Simulation summary

zinc-blende ZnS in F-43m, Cu on Zn's site, in its lowest form at each charge by DD-r²SCAN (remark: not checked against measurements) => E(0/1−) - E_VBM 1.35 eV, shift per unit pressure of the (0/-1) defect level measured from the valence band edge, ET − EV -12 meV/GPa, pressure coefficient of the (0/-1) transition level relative to the conduction band, as depth below the CBM 73 meV/GPa; vs measured: ZnS (zinc blende, F-43m): defect level above the valence band = 1.2 eV (for Cu, acceptor)
ZrB2 in P6/mmm, Al on B's site by r²SCAN (remark: not checked against measurements; may not be converged with the cell's size) => Al impurity formation energy, referenced to bulk Al and bulk B 3.36 eV
a-SiO2 with Si-CH3 species at an areal density of 4.1 nm⁻², etch step (*O)2Si(CH3)2 + HF(g) + HF(g) → (*O)2SiF(CH3) + CH4(g) + HF(g) (HF replacing CH3, with a second HF as the proton's relay), Si site with initial bond lengths Si-O 1.64, 1.65 Å and Si-C 1.84, 1.85 Å, breaking the 1.85 Å bond, 1.45 nm² cell by HSE06-D3(BJ)//r²SCAN+rVV10 with a CCSD(T) cluster correction (remark: r2SCAN+rVV10 missed its lab check on barriers; may include the release of crowding strain; one patch of a glass that a learned potential made; one site of one small amorphous model) => E_act (adsorbed reactants → TS) 2.38 eV, TS energy relative to isolated reactants 1.63 eV, ΔE‡_rev (adsorbed products → TS) 3.74 eV
Ir(111)-(2×2) with 0.25 ML of O in fcc sites, C atom (bonded to F and 2 C, and to Ir of the surface; one of 2 alike) of intact adsorbed hexafluorobutadiene, adsorbed at an areal density of 0.98/nm² by RPBE ΔSCF on r²SCAN+rVV10 geometries (remark: its lab check passed, but had no case like this; at best metastable, as a reacted form is lower; a bond of the surface opens) => Fermi-referenced C 1s XPS binding energy calibrated to a single measured peak 286.19 eV
gaseous GeCl(NH2)2, name: diamidochlorogermanium by ωB97M-V//ωB97X-D3(BJ) => cation relaxation energy (E_relaxed − E_neutral geometry) -1.56 eV, energy change on structural relaxation of the anion after vertical electron attachment -0.96 eV
S segregated at the Σ5 (310)[001] symmetric tilt grain boundary in fcc Ag, areal solute density 1/1.07 nm⁻² by GGA-PBEsol (remark: the same calculation in r2SCAN missed its lab check) => segregation energy at the preferred site with respect to the substitutional position in bulk Ag (negative = exothermic) -0.59 eV
InP(100)-(2×2), ending in P dimers with one H each, surface P atom (bonded to H, P and 2 In; 0.4 Å below the surface's top heavy atom; one of 4 alike) by PBEsol ΔSCF on r²SCAN+rVV10 geometries (remark: its lab check passed, but had no case like this) => P 2p3/2 BE (vs. E_vac, one-point calibration to experiment) 134.34 eV, P 2p3/2 binding energy shift relative to the substrate peak 0.98 eV
c-silicon, S_Si–N_Si center, +1 charge state, C_3v configuration by PBEsol at r²SCAN's lattice => average distance between the defect N and its 3 neighbouring Si atoms in a supercell of 64 lattice sites sampled at a single k-point 1.839 Å, average distance between the defect S and its 3 neighbouring Si atoms in a supercell of 64 lattice sites sampled at a single k-point 2.313 Å
(001)-oriented monoclinic HfO2 with an aminated surface of 3.8 NH2 bridges and 3.8 OH bridges per nm², reaction N-H* + SiMe3(NMe2) → N-SiMe3* + HNMe2 (SiMe3(NMe2) = (dimethylamino)trimethylsilane), 1.06 nm² supercell by ωB97M-V//r²SCAN+rVV10 (remark: not checked against measurements; the slab has a lower form) => E(adsorbed products) − E(separated reactants) -0.76 eV, reaction energy including product desorption, relative to the separated reactants -0.34 eV, desorption energy of the gaseous by-product 0.42 eV
a-Al2O3, reaction Al-O + H2O → Al-OH + H-O of one molecule with one Al-O bond, one bond chosen as representative, 1.95 Å long, coordination 5 O at the attacked Al and 3 Al at the leaving O, angles to the bond at that O 98° and 121° by rev-vdW-DF2 on r²SCAN+rVV10 geometries (remark: barely checked against measurements; a learned potential made the glass; other bonds change too; probably about 0.2 eV too low, to judge by coupled cluster on molecules; the search is unsure in glasses with a metal; includes the molecule's move from another atom, where it may react more easily) => reaction barrier measured from the molecule's most stable state beside the bond 2.33 eV
gas-phase dissociation Sn(iPr)(NMe2) → Sn(iPr) + NMe2 by B2GP-PLYP-D3(BJ)//ωB97X-D3(BJ) (remark: not checked against measurements) => bond dissociation energy (BDE) at 0 K 2.79 eV
gaseous BMe3(PH3), name: trimethyl(phosphine)boron by B2GP-PLYP-D3(BJ)//ωB97X-D3(BJ) (remark: not checked against measurements) => IE_ad 8.63 eV
aqueous cleavage of the B-O bond of [B(OH)F2-OSiH3]⁻ (a cluster model of borosilicate glass) by HF with H3O⁺, 3 further explicit waters, etchant at 1 mol/L, its parts already together, dissociative path by ωB97M-V/SMD//B3LYP-D4 (remark: this method missed its lab check; the change with temperature is unreliable) => ΔG‡ at 80 °C (maximum rise in G from the reactants or any prior minimum) 47.4 kJ mol⁻¹, per-bond log10 TST rate (rate in s⁻¹) for 1 M preassociated etchant at T = 80 °C 5.9
the gas-phase protolysis SiHCl3 + HCOOH → SiHCl2OCHO + HCl by transition-state theory with Eckart tunneling on ωB97M-V//ωB97X-D3(BJ) (remark: this method missed its lab check on rates) => decadic logarithm of the fraction of reactive collisions in the infinite-pressure limit at 100 °C -14.8, decadic logarithm of the fraction of reactive collisions in the infinite-pressure limit at 200 °C -12.8, decadic logarithm of the fraction of reactive collisions in the infinite-pressure limit at 300 °C -11.6, decadic logarithm of the fraction of reactive collisions in the infinite-pressure limit at 400 °C -10.6
P21/c monoclinic phase of HfO2 with Zr dopants occupying 25% of cation sites, cell and ions relaxed to zero stress, single Hf24Zr8O64 SQS cell by r²SCAN (remark: not checked against measurements) => average ion-clamped dielectric constant ε∞ 4.63
silicon carbide (SiC) in P63mc, one S atom replacing one Si atom at the (4,2)-type single Shockley SF on (0001), 6H polytype, Zhdanov symbol read towards the Si-terminated face, charge state q = 0 by HSE06 on r²SCAN geometries (remark: not checked against measurements; a lower structure may be missing) => segregation energy at the site closest to the fault plane (negative = bound) -0.043 eV
V_O + NH complex near the a-HfO2/a-InGa3Zn2O8 interface, 0.7 Å into the a-InGa3Zn2O8 from interface 1 by HISS (remark: one site in one model; a nearby site is lower; a lower state of another sort isn't counted; a lower structure may be missing; includes a wider rearrangement of the stack; not checked against measurements) => free-radical NH binding energy (positive for binding), total charge +2 unchanged 1.70 eV
charge-compensated Mg-doped tetragonal ZrO2 (P42/nmc) with Mg on 3.12% of cation sites and vacancies on 1.56% of O sites, cell and ions relaxed to zero stress, single Zr31MgO63 SQS cell by r²SCAN+rVV10 (remark: this method missed its lab check) => tr(ε^S)/3 (static, relative) 47.2, lowest principal static dielectric constant at constant strain 19.2, middle eigenvalue of the static dielectric tensor at fixed strain 59.9, highest principal static relative permittivity at constant strain 62.6
InGaZnO4 (amorphous, quench rate = 3 K/ps), Zn atom (bonded to 3 O; to 4 O without the defect; 1.75 Å from the defect) at an O vacancy (charge 0; the missing O was bonded to 3 In and 1 Zn; nearest metals Zn at 1.7 Å, In at 1.8 Å, In at 2.6 Å, In at 3.1 Å and In at 3.3 Å) by LAK on r²SCAN geometries (remark: such values missed their lab check; a learned potential made the glass) => ⁶⁷Zn quadrupolar coupling constant C_Q -20.1 MHz
clean InN(11-20), reaction Zn (adatom) + In (top layer) → Zn (top layer) + In (adatom) (an adatom's exchange into the top layer), 1.40 nm² cell by RPBE//r²SCAN+rVV10 (remark: not checked against measurements) => reaction energy -0.45 eV
monoclinic zirconium oxide, H_i–H_i center, charge -1, spin 1/2, about C1 symmetry, nucleus: Zr with 7 O at 2.06 to 2.28 Å, 3.32 Å from the atom with the most spin by DD-PBE0 on HSE06 geometries (remark: hardly checked against measurements for such a metal; this charge is never the stable one; much of the isotropic part may be the PAW potential's error; the isotropic part is numerically unsure by about 3 MHz; the orbital term is left out, and may be large; the isotropic part lacks core polarization) => isotropic ⁹¹Zr HFCC 7.21 MHz
one Nb atom on a perfect, vacancy-free 1H-MoS2 ML sheet (freestanding) by rev-vdW-DF2 on r²SCAN+rVV10 geometries (remark: not checked against measurements; a trap on the path costs more to leave; assumes that the spin changes freely) => through-sheet diffusion barrier from where the atom lands 1.94 eV
the reaction I2* → 2 I* on Si-terminated tetragonal WSi2(112) by r²SCAN+rVV10//rev-vdW-DF2 (remark: the same calculation in rev-vdW-DF2 missed its lab check; the saddle is mainly another motion than the bond's breaking) => activation barrier relative to the adsorbed reactant 0.05 eV, transition-state energy relative to the gas-phase reactant -1.33 eV
Ba3Ge5 in Cmcm, at the r2SCAN equilibrium geometry, lattice constants ordered b < a < c by LAK => ρλ along the a axis at constant λ 39.4 ×10⁻¹⁶ Ω m², resistivity–mean free path product for transport along b, constant-λ approximation 39.8 ×10⁻¹⁶ Ω m², ρλ along the c axis at constant λ 32.8 ×10⁻¹⁶ Ω m², resistivity × mean free path (constant MFP, based on direction-averaged conductivity) 37.0 ×10⁻¹⁶ Ω m²
bare AlN (10-10) substrate, surface Al atom (bonded to 3 N, and to N of the adsorbate; 0.1 Å below the adsorbate-free surface's top heavy atom) beside intact adsorbed aniline, adsorbed at an areal density of 1.08/nm² by HSE06 ΔSCF on r²SCAN+rVV10 geometries (remark: its lab check passed, but had no case like this; its calibration, in a metal, may not carry over) => Al 2p3/2 core-electron binding energy (CEBE) from the adsorbate-free substrate's vacuum level on a scale anchored to one measured line 77.75 eV
reaction SiH2SiH2* → 2 SiH2* on Mo/Si-terminated tetragonal MoSi2(110) by RPBE//rev-vdW-DF2 (remark: not checked against measurements) => energy change of the surface reaction, each species adsorbed on its own -0.21 eV
reaction [Co(H2O)6]²⁺ + C2O4²⁻ ⇌ [Co(C2O4)(H2O)4] + 2 H2O in aqueous solution, ligand, in any protonation state: oxalate by r²SCAN-D4/SMD//B3LYP-D4 with no outer waters (remark: the same calculation in ωB97M-V/SMD missed its lab check; the method's mean absolute error on like measurements is 8.8 log units) => log K for binding at 25 °C 14.9
superlattice built from repeated rutile TiO2/HfO2 (100) bilayers, cation planes per layer: 5/1, stress-free, SG P2/m, axes: ideal rutile, single domain, const. strain, T = 0 K by DFT-LDA (remark: the same calculation in r2SCAN+rVV10 missed its lab check; the rutile cell can't hold a distortion that may lower it; functionals disagree on whether it's polar; undoped rutile TiO2 comes out much too soft) => lowest principal static dielectric constant 107, intermediate principal static dielectric constant 143, max. principal static k-value 5740
hydrogenated amorphous silicon carbonitride (SiCN:H) with 21% H (modelled as Si46N32C26H28), reaction Si-N + H2O → Si-OH + H-N of one molecule with one Si-N bond, at one 1.79 Å bond picked as typical, with the attacked Si bonded to 4 N, and the leaving N to 3 Si at angles of 115° and 124° to the bond by transition-state theory on r²SCAN+rVV10 (remark: not checked against measurements; the glass is a bond-switching model; other bonds change too; includes the molecule's move from another atom, where it may react more easily; no tunnelling or back reaction) => log10(A/s⁻¹) at 25 °C (ZPE term included in A) 14.7, log10(A/s⁻¹) at 400 °C (ZPE term included in A) 13.9, log10(A/s⁻¹) at 900 °C (ZPE term included in A) 13.7
clean (100) surface of TiN, (1-ethyl-1,4-cyclohexadiene)(ethylbenzene)ruthenium adsorbed on a full inhibitor layer of butanethiol (bound by BuSH → C4H9S* + ½ H2; 5.6 per nm²), 1.78 nm² supercell by transition-state theory on optB88-vdW//r²SCAN+rVV10 (remark: not checked against measurements; the reference layer relaxed to a lower form; with estimated vibrations) => log10 k_des (k_des in s⁻¹) for desorption of the intact molecule at 150 °C 11.8
O interstitial near the amorphous Al2O3/amorphous InGaZnO4 interface, 2.3 Å into the amorphous Al2O3 from interface 1, bonded to 1 Al + 1 In + 1 O at charge +1, bonded to 2 Al + 1 In at charge -2 by HSE (remark: one site in one model) => integrated spin density in charge state -2 0.00 μ_B, d_min of the O atom (bond to Al, q = -2) 1.747 Å, partial charge of the oxygen atom from intrinsic atomic orbitals, charge state -2 -0.89 e
the aqueous cleavage of the Si-F bond of Si(OSiH3)3-F (a cluster model of fluorinated SiO2) by water, 3 further explicit waters, in pure water, associative path by ωB97M-V/SMD//B3LYP-D4 (remark: this method missed its lab check) => gas-phase electronic contribution to the activation free energy at 25 °C 78.2 kJ mol⁻¹, continuum solvation contribution to the Gibbs energy of activation at 25 °C -72.4 kJ mol⁻¹, zero-point energy contribution to the Gibbs free energy of activation at 25 °C 4.7 kJ mol⁻¹, thermal enthalpy contribution to the Gibbs free energy of activation at 25 °C -6.4 kJ mol⁻¹, entropy term (-TΔS) of the free energy barrier at 25 °C 62.1 kJ mol⁻¹